Simulation summary

Ga on Mg's site in MgO (space group Fm-3m) (charge -1, atom: Mg with 6 O at 1.95 to 2.12 Å, 4.3 Å from the defect) was studied in PBEsol ΔSCF on r²SCAN geometries (remark: such values missed their lab check, which had only other elements; the frozen core may make Mg's shifts 10 to 20% too large), where its core-level Mg 2p binding-energy shift (relative to the perfect crystal) equals -0.72 eV.
Within HSE06 ΔSCF on r²SCAN geometries, a Mg dopant on a Si site adjacent to an As dopant on a Si site (Mg_Si–As_Si) in α-quartz silicon dioxide (charge -1, atom: Mg with 4 O at 1.86 to 1.99 Å, part of the defect) (remark: such values missed their lab check, which had only other elements; the frozen core may make Mg's shifts 10 to 20% too large) is found to have a core-level Mg 2p binding-energy shift (relative to Mg on Si's site at charge -2) of 1.29 eV.